Density, by material and method

PuOI (P4/nmm)
- experiment: 8.46 g/cm³ (tetragonal, 293 K)
- experiment: 8.47 g/cm³ (tetragonal)
- calculated, DFT-PBEsol: 8.965 g/cm³
- calculated, rev-vdW-DF2: 8.922 g/cm³
- calculated, r²SCAN+rVV10: 8.64 g/cm³
- calculated, rVV10: 8.593 g/cm³

K2GeF6 (Fm-3m)
- experiment: 3.01 g/cm³ (cubic)
- calculated, DFT-r2SCAN: 3.267 g/cm³
- calculated, PBE0: 3.04 g/cm³
- calculated, DFT-HSE06: 3.04 g/cm³

monoclinic SiAs
- experiment: 3.76 g/cm³
- calculated, DFT-r2SCAN: 3.54 g/cm³
- calculated, r²SCAN+rVV10: 3.74 g/cm³
- calculated, HSE06+D3: 4.04 g/cm³
- calculated, r²SCAN+D3(BJ): 3.776 g/cm³
- calculated, optB86b-vdW: 3.76 g/cm³

heideite (FeTi2S4)
- experiment: 3.95 g/cm³ (heideite)
- calculated, DFT-r2SCAN: 3.92 g/cm³
- calculated, DFT-PBE: 4.072 g/cm³

Nd2O2(SO4) (C2/c)
- experiment: 6.1 g/cm³ (directly measured, not X-ray density)
- calculated, r²SCAN+rVV10: 5.97 g/cm³

FeTiO3 (R3c)
- experiment: 4.9 g/cm³ (wangdaodeite (LiNbO3 type))
- calculated, DFT-HSE06: 4.84 g/cm³
- calculated, DFT-PBEsol: 4.985 g/cm³
- calculated, DFT-PBE: 4.812 g/cm³
- calculated, DFT-r2SCAN: 4.892 g/cm³
- calculated, r²SCAN+rVV10: 4.93 g/cm³

Nd3Ni13B2 (P6/mmm)
- experiment: 8.41 g/cm³ (hexagonal)
- calculated, DFT-r2SCAN: 8.64 g/cm³

ludwigite-type Ni2AlO2(BO3)
- experiment: 4.65 g/cm³ (X-ray density, X-ray diffraction)
- calculated, r²SCAN+U: 4.87 g/cm³

Tutton salt Tl2Mn(SeO4)2·6H2O
- experiment: 3.833 g/cm³ (single crystal, 293 K)
- calculated, r²SCAN+U: 3.91 g/cm³

KFeHBP2O9 (P-1)
- experiment: 3.031 g/cm³ (triclinic, single crystal, calculated from X-ray cell)
- calculated, r²SCAN+U: 3.03 g/cm³

MoBe12 (I4/mmm)
- experiment: 3.03 g/cm³ (X-ray density)
- experiment: 3.027 g/cm³ (X-ray density)
- experiment: 3 g/cm³ (ceramic, 298 K)
- calculated, DFT-r2SCAN: 3.11 g/cm³

SmS (Fm-3m)
- experiment: 5.69 g/cm³
- experiment: 5.717 g/cm³ (NaCl type, powder, 301 K, X-ray diffraction)
- calculated, DFT-PBEsol: 6.584 g/cm³
- calculated, DFT-r2SCAN: 6.67 g/cm³
- calculated, DFT-PBE: 6.66 g/cm³

β-ZrF4
- experiment: 4.66 g/cm³ (X-ray)
- experiment: 4.5 g/cm³
- experiment: 4.6 g/cm³ (289 K)
- experiment: 4.54 g/cm³ (monoclinic)
- calculated, DFT-r2SCAN: 4.53 g/cm³

bcc Th
- experiment: 11.1 g/cm³ (β, bcc, phase stable at 1360-1750 C, X-ray density)
- calculated, DFT-r2SCAN: 11.87 g/cm³

LiNO3 (R-3c)
- experiment: 2.38 g/cm³ (given as specific gravity)
- experiment: 2.36 g/cm³ (hexagonal, 293 K)
- experiment: 2.4 g/cm³ (298 K)
- experiment: 2310 kg/m³, or 2.31 g/cm³ (solid near melting temperature)
- calculated, DFT-PBE: 2.28 g/cm³
- calculated, DFT (LDA): 2.629 g/cm³
- calculated, DFT-HSE06: 2.36 g/cm³
- calculated, r²SCANh: 2.44 g/cm³
- calculated, DFT-r2SCAN: 2.42 g/cm³

Dy2W3O12 (C2/c)
- experiment: 7690 kg/m³, or 7.69 g/cm³
- calculated, DFT-r2SCAN: 7.78 g/cm³